Calculated properties

surface reaction PF2_ads → PF_ads + F_ads on CoSi(100), Co/Si termination
functional: rev-vdW-DF2
d(F–P) at the transition state for the bond being cleaved: 1.79 Å
absolute value of the transition-state imaginary frequency, frozen slab: 105 cm-1
total net Bader charge of the adsorbed species in the TS geometry: -0.34 e
zero-point energy correction to the forward activation energy: -0.05 eV